Calculated properties

[r2SCAN+rVV10] α-cristobalite SiO2(101) with 4.9 single silanols per nm², reaction O-H* + SiH3(NMe2) → O-SiH3* + HNMe2 (first ligand exchange), 1.63 nm² cell: zero-point correction to the activation barrier (from the adsorbed state) = 0.08 eV, zero-point correction to the transition-state energy (relative to the separated reactants) = 0.11 eV, zero-point correction to the adsorption energy before reaction = 0.03 eV, zero-point correction to the reaction energy (from the separated reactants to the separated products) = 0.03 eV
[r2SCAN ΔSCF] a-InGaZnO₄ at a low density of 5.24 g/cm³, Ga atom (neighbours O at 1.81, 1.83, 1.84 and 1.90 Å; nearest metal Zn at 2.74 Å), sample 4, generated by quenching, no defect introduced (remark: not checked against measurements; a learned potential made the glass): core-level Ga 2p binding-energy shift (relative to its element's mean in the defect-free film) = -0.35 eV
[DFT-HSE06] β-Si₃N₄, interstitial carbon (Cᵢ), spin state with total moment 2 μB for defect charge 0 and 1 μB for defect charge -1 (remark: such energies were too low in their lab check): vertical emission energy if radiative (electron capture at charge 0) = 1.99 eV, vertical photoionization energy (electron release from charge -1) = 4.85 eV, vertical emission energy if radiative (hole capture at charge -1) = 0.91 eV, vertical photoionization energy (hole release from charge 0) = 3.78 eV
[DFT-r2SCAN] interstitial O in a stack with an a-Al₂O₃ dielectric, TiN(001) top and bottom electrodes and 5.2 extra O per nm², interface 1, 1.7 Å from the electrode's surface plane, 8.6×10¹³ /cm² (remark: one site in one model; the defect moves or rebonds away from this site; includes another atom's leaving its site; includes a wider rearrangement of the stack; not checked against measurements): formation energy at the electrode's Fermi level (against O2 molecules) = -2.24 eV
[PBEsol on rescaled r2SCAN geometries] orthorhombic TiSi₂ in #63, free-standing (001) slab, 0.53 nm thick,, 3 monolayers, 300 K, transport along [100] (remark: not checked against measurements): ballistic conductance per width = 5.88 G₀/nm, ballistic conductance per cross-sectional area = 0.856 ×10¹⁵ S/m², ratio to the bulk's ballistic conductance per area = 2.26, ratio to the bulk's conductivity (at the same constant relaxation time) = 2.56
[rev-vdW-DF2//r2SCAN+rVV10] hydroxylated m-HfO₂(-111) (2.3 terminal and 2.3 bridging OH nm⁻²) after exchange of 3.1 OH nm⁻² for Br, reaction OH(surface) + 1/2 Br2(g) → Br(surface) + 1/2 O2(g) + 1/2 H2(g), lateral cell area of 1.31 nm² (remark: not checked against measurements): mean reaction energy (from zero up to this coverage) = 1.59 eV
[ωB97M-V//ωB97X-D3(BJ)] gaseous SiMe2(OEt), name: ethoxodimethylsilicon: Si 3p share of the extra electron's orbital in the relaxed anion = 53 %, Si 3s share of the extra electron's orbital in the relaxed anion = 21 %, H 1s share of the extra electron's orbital in the relaxed anion = 7 %, C 2p share of the extra electron's orbital in the relaxed anion = 6 %, O 2p share of the extra electron's orbital in the relaxed anion = 6 %, share of the extra electron's orbital in the relaxed anion that lies outside the free atoms' occupied shells = 5 %
[r2SCAN+rVV10] fluorosilicate glass (SiOF) with 7% F (modelled as Si36F8O68), reaction Si-O + H2 → Si-H + H-O of one molecule with one Si-O bond, at one 1.62 Å bond picked as typical, with the attacked Si bonded to 4 O, and the leaving O to 2 Si at an angle of 142° to the bond (remark: not checked against measurements; the glass is a bond-switching model): energy of the molecule beside the bond before it reacts (relative to the free gas and the empty glass) = -0.13 eV
[r2SCAN ΔSCF on r2SCAN+rVV10 geometries] clean TiN(100), C atom (bonded to H, O and C, and to Ti of the surface) of intact adsorbed benzaldehyde, adsorption density 0.86 nm⁻² (remark: not checked against measurements): core-level C 1s binding-energy shift (relative to C bonded to H, O and C in gaseous benzaldehyde, after adding the adsorbate-free surface's work function) = -5.02 eV, initial-state part of the C 1s shift (relative to C bonded to H, O and C in gaseous benzaldehyde, after adding the adsorbate-free surface's work function) = -1.71 eV, final-state (screening) part of the C 1s shift (relative to C bonded to H, O and C in gaseous benzaldehyde, after adding the adsorbate-free surface's work function) = -3.31 eV
[HSE06 (partly with r2SCAN force constants) + T-matrix and Boltzmann transport] zinc-blende InP in F-43m, interstitial Al, charge +3, no free-carrier scattering, 1e20 defects/cm³ (remark: the same calculation in r2SCAN missed its lab check on dopants that give free carriers; the defect's scattering is probably a little low): lattice thermal conductivity at 200 K = 34.6 W/(m K), lattice thermal conductivity at 400 K = 19.3 W/(m K), lattice thermal conductivity at 600 K = 13.8 W/(m K)
[scalar-relativistic LDA] single gas-phase pair of neutral Nb and Rh atoms, ΔE = E_pair − ΣE_atom, lowest electronic state identified (remark: not checked against measurements): interaction energy (1.3 Å apart) = 33.84 eV, interaction energy (1.4 Å apart) = 16.89 eV, interaction energy (1.5 Å apart) = 6.476 eV, interaction energy (1.6 Å apart) = 0.210 eV, interaction energy (1.8 Å apart) = -5.458 eV, interaction energy (2 Å apart) = -6.772 eV
[optB88-vdW//rev-vdW-DF2] CH3CHCH2 adsorbed on Ir(211) precovered with 3.7 O per nm², 1.09 nm² cell (remark: the same calculation in rev-vdW-DF2 missed its lab check on clean surfaces): adsorption energy (negative if bound) = -1.31 eV, change in adsorption energy from the clean surface (positive if weaker) = 0.65 eV
[r2SCAN+rVV10//rev-vdW-DF2] NH* on Cu(111), simulation cell of 0.9 nm² in the surface plane: mean formation energy per adsorbate (1.1 per nm², against NH3(g) and H2(g)) = 0.55 eV, mean formation energy per adsorbate (4.4 per nm², against NH3(g) and H2(g)) = 0.54 eV
[PBE0-D3(BJ)//ωB97X-D3(BJ)] reactant complex of the gas-phase ligand exchange Ni(EtCp)2 + AlH3 → NiH(EtCp) + AlH2(EtCp), multiplicity = 3 (remark: not checked against measurements): enthalpy at 298 K relative to the separated reactants = -61.3 kJ/mol
[harmonic transition-state theory on r2SCAN+rVV10//rev-vdW-DF2] step in which adsorbed Al(CH₃)₃ and adsorbed IrF₆ react to give adsorbed Al(CH₃)₃F and adsorbed IrF₅ on Al/Ir-terminated IrAl(110) (remark: the same calculation in rev-vdW-DF2 missed its lab check on barriers; a bond is so stretched that an adsorbate may be little more than its pieces; the surface itself rearranges; the barrier may be far too high, as the path may not begin at the reactant's lowest pose; only an estimate, as no saddle converged): log10 of the forward rate constant in s⁻¹ (200 °C, per site at unit coverages) = 7.2, log10 of the forward rate constant in s⁻¹ (300 °C, per site at unit coverages) = 7.9, log10 of the forward rate constant in s⁻¹ (400 °C, per site at unit coverages) = 8.4
[rev-vdW-DF2] Ni(CH3CH(CH3)NCHCHNC(CH3)CH3)(iPr-dad) adsorbed on Ni/Si-terminated NiSi(111) precovered with 13.0 Si per nm², 1.54 nm² cell, iPr-dad: 1,4-diisopropyl-1,4-diazabutadiene (remark: the surface itself rearranges; the search may have missed a lower arrangement of the layer): Ni-N bond length within the adsorbate = 2.00 Å
[r2SCAN+rVV10] Hf₀.₅Zr₀.₅O₂ with the monoclinic P21/c structure, La acceptors on 6.25% of the cation sublattice, O-site vacancies (1.56%) providing charge compensation, +1% biaxial strain relative to the polar phase's (111) plane, lowest-energy orientation for this phase, one Hf₁₅Zr₁₅La₂O₆₃ SQS cell (remark: not checked against measurements): energy relative to the polar Pca21 film = 31.3 meV per formula unit
[optB88-vdW//r2SCAN+rVV10] bare molybdenum(110), reaction ZnEt2 → C4H9Zn* + H* (by C-H scission; ZnEt2 = diethylzinc) at a full inhibitor layer of aniline (bound by aniline → C6H6N* + ½ H2; 2.6 per nm²), lateral cell area: 1.54 nm² (remark: not checked against measurements; its electronic state is in doubt; the inhibitors move aside, over an unknown barrier): activation barrier (from the adsorbed state) = 2.38 eV
[harmonic transition-state theory on RPBE//rev-vdW-DF2] *CH₃N(CH)CH₂ → *CH₃NCH₂ + *CH on the Al-terminated (100) facet of RuAl: log10 of the forward rate constant in s⁻¹ (200 °C) = 4.4, log10 of the forward rate constant in s⁻¹ (300 °C) = 6.1, log10 of the forward rate constant in s⁻¹ (400 °C) = 7.3, log10 of the backward rate constant in s⁻¹ (300 °C, per site at unit coverages) = 5.6
[ωB97M-V//ωB97X-D3(BJ)] the reactant complex of the gas-phase protolysis Ir(C2H4)2Cp + HCOOH → Ir(C2H4)2(HCOO) + CpH, singlet (remark: not checked against measurements): enthalpy at 298 K relative to the separated reactants = -40.0 kJ/mol
[DFT-HSE06] two H at a single O vacancy site in amorphous In Zn oxide with In and Zn in the atomic ratio 1:3, Fermi level at the conduction-band minimum, relative to ½O₂ and ½H₂ (remark: a learned potential made the glass; not checked against measurements): standard deviation over sites of the formation energy (charge +2) = 0.40 eV, standard deviation over sites of the formation energy (charge 0) = 0.29 eV
[DFT-r2SCAN] cubic Al₃Sc in #221, L1_2 structure, uniaxial tension along [100], all other stress components relaxed (remark: past the first instability in r2SCAN): volume change (at 15% tensile strain) = 10.3 %, volume change (at 17.5% tensile strain) = 12.0 %, volume change (at 20% tensile strain) = 13.9 %, volume change (at 22.5% tensile strain) = 15.9 %, volume change (at 25% tensile strain) = 17.8 %, volume change (at 27.5% tensile strain) = 19.6 %
[DFT-PBEsol] cubic Rh in #225, (110)[001] shear loading, all other σij = 0: true shear stress (at 1.4% shear strain) = 3.00 GPa, true shear stress (at 3.5% shear strain) = 7.42 GPa, true shear stress (at 7% shear strain) = 14.5 GPa, true shear stress (at 10.5% shear strain) = 20.8 GPa
[transition-state theory on optB88-vdW//r2SCAN+rVV10] amorphous WO₃ with 4.1 OH/nm² (model of the native oxide on W), reaction RuCpEt(CO)2 → Ru(C5H5)(CO)2* + Et* (RuCpEt(CO)2 = dicarbonyl(cyclopentadienyl)(ethyl)ruthenium), surface cell area 1.46 nm², p = 10 Pa (remark: r2SCAN+rVV10 missed its lab check on sticking probabilities; from a constrained structure, not a true saddle; one patch of a glass that a learned potential made; with estimated vibrations): log10 of the rate constant of the reaction from the adsorbed state in s⁻¹ (250 °C) = 6.0
[BEEF-vdW on rescaled rev-vdW-DF2 geometries] one C-for-Al substitution 4.0 Å deep in Al₃Ti(110) with Al termination, C shifts off the site during geometry optimization (remark: the same calculation in rev-vdW-DF2 missed its lab check on pure metals): substitution energy (C taken from gaseous CH4 minus 2 H2, Al returned to solid Al) = 3.41 eV
[PBE0-D3(BJ)] gaseous Ru(guan)3, guan: N,N'-diisopropyl-2-dimethylamidoguanidinato: shortest Ru-N distance (centre to ligand) = 2.072 Å, longest Ru-N distance (centre to ligand) = 2.113 Å, intrinsic atomic orbital charge on the central Ru = 1.02 e, Bader charge on the central Ru = 1.39 e
[PBE0-D3(BJ)] gaseous Mo(PF3)6: Mo-P distance (centre to ligand) = 2.347 Å, intrinsic atomic orbital charge on the central Mo = -0.68 e, Bader charge on the central Mo = 0.59 e
[ωB97M-V//ωB97X-D3(BJ)] gaseous NiI(NH2), name: amidoiodonickel: change in the anion's energy on relaxing from the neutral's geometry = -0.02 eV
[ωB97M-V//ωB97X-D3(BJ)] the gas-phase dissociation Mn(OH)⁺ → Mn⁺ + OH (remark: not checked against measurements): dissociation energy at 0 K = 3.30 eV
[ωB97X-D3(BJ)] transition state of the gas-phase abstraction SiH(N(CH3)2)3 + H → Si(N(CH3)2)3 + H2, doublet reaction channel: Si-H distance (breaking bond) = 1.65 Å, Si-H Mayer bond order (breaking bond) = 0.69, H-H distance (forming bond) = 1.09 Å, H-H Mayer bond order (forming bond) = 0.25
[ωB97M-V//ωB97X-D3(BJ)] gas-phase dissociative electron attachment e⁻ + SiCl(NMe2) → Si(NMe2)⁻ + Cl (remark: not checked against measurements; a ground state's spin is unsure): thermochemical threshold energy at 0 K = 4.56 eV
[DFT-r2SCAN] Cl on O's site in amorphous In-Zn oxide (In:Zn = 1:1), Fermi level at the conduction band minimum, against ½Cl2 and ½O2 (remark: a learned potential made the glass; not checked against measurements; the sites that gave a value needn't be typical; some sites trap no further electrons; some of its traps are shallow in r2SCAN, and may ionise in a larger cell): standard deviation over sites of the formation energy (charge -1) = 0.78 eV